With LAK on r²SCAN geometries, we obtain for an O atom (neighbours Ga at 1.88 Å (which has 5 O), Zn at 2.10 Å (5 O), In at 2.14 Å (5 O), In at 2.35 Å (5 O); 2.62 Å from the defect) at an O vacancy (charge 0; the missing O was bonded to 3 In and 1 Zn; nearest metals Zn at 1.6 Å, In at 2.0 Å, In at 2.3 Å, In at 2.5 Å and Zn at 3.0 Å) in amorphous-phase InGaZnO4 (remark: such values missed their lab check; a learned potential made the glass) a quadrupole coupling C_Q of ¹⁷O of 3.94 MHz and a field-gradient asymmetry η of 0.46.